We ran r2SCAN molecular dynamics on the recoil ejection of F from the surface of initially bare α-Al2O3(0001), then modified (O replaced by 2 F: 2.9 per nm²) (kick along the outward normal to the F atom, which has 2 F-Al bonds to the surface and lies 0.32 Å below the highest atom, 1.37 nm² cell at 0 K) (remark: not checked against measurements; the fragment may still share charge with the slab where its flight was stopped) and found that its estimated outward kinetic energy of the ejected F atom after a recoil of 10.07 eV is 0.39 eV. When the recoil ejection of F from the surface of initially bare Mo(100), then modified (added F: 5.1 per nm²) (kick along the outward normal to the F atom, which has 2 F-Mo bonds to the surface and is outermost, 0.79 nm² cell at 0 K) is calculated with r2SCAN molecular dynamics (remark: not checked against measurements; the fragment may still share charge with the slab where its flight was stopped; r2SCAN probably overstates the slab's magnetism), the estimated outward kinetic energy of the ejected F atom after a recoil of 6.045 eV is 0.22 eV.